Computed values

- orthorhombic NbSn (space group #63), (001) surface, film 4.4 angstroms in thickness: r²SCAN+D3(BJ) DOS near EF (about ±0.2 eV) 0.947 states/eV per atom